Calculated properties

PBEsol on rescaled r2SCAN geometries predicts that brittle cleavage along a (100) sheet of Ir solutes occupying Cu lattice sites in copper (Fm-3m) (3.92 Ir per nm² or 1 per 4 primitive cells of the plane, neutral cell, cut between atomic planes 1.79 Å apart) (remark: not checked against measurements) has a relaxed W_sep (total for the two surfaces) of 4.05 J m⁻².